{"formula": "cubic LiSc₂Ir", "sg": "Fm-3m, No. 225", "xc": "r2SCAN", "magnetic moment per atom [Bohr magnetons per atom]": 0.00}